AlGaN₂(0001)/NiAs₂ interface | DFT-r2SCAN | specific interfacial energy: 1.56 J m-2
I41/amd SrCu2O2(100) on Pnma YFeO3(110) | r²SCAN+rVV10 | work of separation: 1.46 J m-2 | closest atomic contact across the interface: 1.85 Å | interfacial dipole: -1.25 eV
CuAu(101) coating on X1 oxyorthosilicate-structured La₂SiO₅(1̄01) | r²SCAN+rVV10 | interlayer distance at the interface: 2.06 Å
F-43m NbFeSb(110) on Pmc21 AlInN2(100) [wurtzite (11-20)] | r²SCAN+rVV10 with HSE06 band edges | valence band offset of NbFeSb with respect to AlInN₂: 2.05 eV | conduction band offset of NbFeSb with respect to AlInN₂: 0.79 eV
largely disordered Y₃Rh–a-HfO₂ interface, with 2 interfacial O atoms per nm² | r²SCAN with HSE06 band edges (remark: a learned potential made the glass; doubtful) | p-type SBH: 4.617 eV
F-43m CuBr(110) on I-42d CdSiAs2(110) | r²SCAN+rVV10 | work of separation: 0.81 J m-2 | minimum atom–atom separation across the interface: 2.28 Å | interfacial dipole: -0.04 eV
Li on Ge(111) | r²SCAN with HSE06 band edges | n-type SBH: 0.46 eV | p-type SBH: 0.20 eV
PdTe(101̄0) [P6₃/mmc] covered by PtCoO₂(011̄2) [R3̄m] | r²SCAN+rVV10 | work of separation: 1.02 J m-2 | closest atomic contact across the interface: 2.49 Å | contact potential difference: 0.03 eV
Eu on c-BN(110) | DFT-r2SCAN | specific interfacial energy: 2.30 J m-2
ZnTe(100) [F4̄3m] deposited on CuI(100) [F4̄3m], fit 2 | DFT-HSE06 (remark: not checked against measurements) | valence band offset of ZnTe with respect to CuI: -0.47 eV | conduction band offset of ZnTe with respect to CuI: -0.97 eV
Nb in Ti | DFT-r2SCAN | concentration derivative of the stacking fault energy: -14.204 mJ/m² per at.% | solute-free stacking fault energy: 349.498 mJ/m² | lattice volume expansion per solute atom: 1.229 Å^3
Tl₂O(0001) [R3̄m] deposited on MgPdF₆(0001) [R3̄] | r²SCAN+rVV10 with HSE06 band edges | valence band offset of Tl₂O with respect to MgPdF₆: 2.79 eV | conduction band offset of Tl₂O with respect to MgPdF₆: -0.48 eV
BeTe(001)/HfNi₂Ga interface | r²SCAN with HSE06 band edges (remark: this method failed its lab check) | n-type SBH: 1.84 eV | p-type SBH: 0.57 eV
AgCd–a-Al₂O₃ interface | r²SCAN with HSE06 band edges (remark: a learned potential made the glass; doubtful) | p-type SBH: 4.335 eV
1L-GaSe/1L-WSeTe | r²SCAN+rVV10 with HSE06 band edges | conduction band offset of GaSe with respect to WSeTe: -0.141 eV
V₂C(110) [Pbcn] contact on SbI₃(101̄1) [R3̄] | r²SCAN+rVV10 with HSE06 band edges (remark: this method failed a lab check: a barrier's change between two metals on one substrate) | n-type SBH: 0.28 eV | p-type SBH: 1.91 eV